Calculated properties

r²SCAN+rVV10 run on Be2(NH3)B2N2F4 (P3) finished: energy of formation = -2.02 eV per atom